Computed values

compound & symmetry & case & method & result \\
\hline
HfGeO$_{4}$ & P$\bar{4}$2$_{1}$m & ε$_{biax}$ = -1.2% in the (001) plane & PBEsol & wavenumber of the lowest-lying optical phonon at the Brillouin zone centre (negative if imaginary) 76.79 cm⁻¹; average high-frequency dielectric constant 4.705; mean long-wavelength refractive index 2.169; optical birefringence (extraordinary minus ordinary) 0.119 \\
orthorhombic AgF$_{2}$ & - & - & LDA (VWN) & density of electronic states g(E) within roughly 0.4 eV on either side of the Fermi level 0.559 states/eV per atom \\
MgZn$_{5}$S$_{6}$ & Cm & under 4 GPa pressure & PBE & volume per atom 19.6 Å^3/atom \\
Ga$_{2}$NP & P3m1 & -0.75% uniaxial strain parallel to [11$\bar{2}$0] & PET-OMat-S (machine-learned potential) & elastic strain energy 0.416 meV atom⁻¹; applied uniaxial stress (σ > 0 for tension) -1.120 GPa \\